Calculated properties

According to r²SCAN+U, lithium nickel oxide [#14] has an electron effective mass along [010] of 3.6 m_e, an electron mass 14° off the c-axis of 3.9 m_e and a m_e* (14° from a*) of 5.5 m_e.